[rev-vdW-DF2] bare Co(0001), ordered monolayer of the thiol C18H38S (R-SH → RS* + ½ H2, R = octadecyl), 5.44 molecules per nm², 2 per cell (remark: this kind of calculation missed its lab check; such changes were mostly too negative): work function change upon coating = -1.78 eV
[r2SCAN+rVV10 on rev-vdW-DF2 geometries] bare tetragonal SrTiO3(001), TiO2-ended, ordered monolayer of the phosphonic acid C4H11O3P (R-PO(OH)2 → RPO3H* + H*, R = butyl, H* on a surface anion), 1-molecule cell, 3.3 molecules/nm² (remark: this kind of calculation missed its lab check; such changes were mostly too negative): coating-induced work function change Δφ from the vacuum level shift under flat-band conditions = -0.82 eV
[r2SCAN+rVV10 on rev-vdW-DF2 geometries] clean MgO(100) surface, ordered monolayer of the amine C12H27N (R-NH2 → RNH2*, R = dodecyl), 2-molecule cell, 3.25 molecules/nm² (remark: this kind of calculation missed its lab check; such changes were mostly too negative): coating-induced work function change Δφ from the vacuum level shift under flat-band conditions = -1.39 eV
[BEEF-vdW on rev-vdW-DF2 geometries] clean Re(0001) single-crystal surface, ordered monolayer of the carboxylic acid C19H38O2 (R-COOH → RCOO* + ½ H2, R = octadecyl), 1-molecule cell, 5.08 molecules/nm² (remark: this kind of calculation missed its lab check; such changes were mostly too negative): work function change upon coating = -1.72 eV
[BEEF-vdW on rev-vdW-DF2 geometries] bare CoSi2(111), ending in a Si-Co-Si trilayer, ordered monolayer of the thiol C12H26S (R-SH → RS* + ½ H2, R = dodecyl), 2-molecule cell, 3.28 molecules/nm² (remark: this kind of calculation missed its lab check; such changes were mostly too negative): work function change upon coating = -1.50 eV
[rev-vdW-DF2] hydroxylated wurtzite ZnO(0001), with 5.6 bridging OH per nm², ordered monolayer of the aminosilane C22H49NSi (O-H* + R-SiMe2(NMe2) → O-SiMe2R* + HNMe2, R = octadecyl), 2-molecule cell, 2.22 molecules/nm² (remark: this kind of calculation missed its lab check; the polar slab has an unscreened field; such changes were mostly too negative): coating-induced work function change Δφ from the vacuum level shift under flat-band conditions = 0.62 eV
[optB88-vdW on rev-vdW-DF2 geometries] rutile SnO2, clean (110) surface, ordered monolayer of C6H6O (R-OH → RO* + H*, R = phenyl, H* on a surface anion), 1-molecule cell, 2.33 molecules/nm² (remark: this kind of calculation missed its lab check; sensitive to the slab's thickness; such changes were mostly too negative): coating-induced work function change Δφ from the vacuum level shift under flat-band conditions = -1.39 eV
[r2SCAN+rVV10 on rev-vdW-DF2 geometries] bare m-WO3(001) surface, ordered monolayer of the phosphonic acid C11H26NO3P (R-PO(OH)2 → RPO3H* + H*, R = 11-aminoundecyl, H* on a surface anion), 2-molecule cell, 3.69 molecules/nm² (remark: this kind of calculation missed its lab check; such changes were mostly too negative; protons moved, so the layer isn't quite the equation's product): coating-induced work function change Δφ from the vacuum level shift under flat-band conditions = -1.74 eV
[r2SCAN+rVV10 on rev-vdW-DF2 geometries] clean NiAl(110) surface, ordered monolayer of the thiol C6H6S (R-SH → RS* + ½ H2, R = phenyl), 2-molecule cell, 4.33 molecules/nm² (remark: this kind of calculation missed its lab check; such changes were mostly too negative): work function change upon coating = -1.71 eV
[BEEF-vdW on rev-vdW-DF2 geometries] clean Rh(111) single-crystal surface, ordered monolayer of the amine C18H39N (R-NH2 → RNH2*, R = octadecyl), 1-molecule cell, 4.02 molecules/nm² (remark: this kind of calculation missed its lab check; such changes were mostly too negative): work function change upon coating = -2.79 eV
[BEEF-vdW on rev-vdW-DF2 geometries] clean GaN(10-10) surface, ordered monolayer of the phosphonic acid C12H24F3O3P (R-PO(OH)2 → RPO3H* + H*, R = 12,12,12-trifluorododecyl, H* on a surface anion), 2-molecule cell, 2.43 molecules/nm² (remark: this kind of calculation missed its lab check; such changes were mostly too negative; protons moved, so the layer isn't quite the equation's product): coating-induced work function change Δφ from the vacuum level shift under flat-band conditions = 1.14 eV
[rev-vdW-DF2] clean Al(111) single-crystal surface, ordered monolayer of the phosphonic acid C10H6F17O3P (R-PO(OH)2 → RPO3H* + ½ H2, R = 1H,1H,2H,2H-perfluorodecyl), 1-molecule cell, 2.42 molecules/nm² (remark: this kind of calculation missed its lab check; such changes were mostly too negative; a thicker slab binds a little more weakly): work function change upon coating = -0.07 eV